1. Sr3BaO4 (Pm-3m), As_O (next to 6 Sr), 1/16 substitution: BEEF-vdW substitution energy E_sub 5.9 eV
2. Sn2Cu5Sc (P4/mmm), Vac_Sn× (12-fold site), 32 atoms per supercell, pure elements as reference: DFT (r2SCAN) (remark: doubtful: the cell isn't fully relaxed) ΔEf 2.3 eV
3. InMg5 (C2/m), Zn_Mg (site 3 of 3), 1/45 substitution: r2SCAN+D3(BJ)-ATM substitution energy E_sub 0.1 eV
4. IrCoCeB2C (F222): DFT (r2SCAN) average volume per atom 12 A^3/atom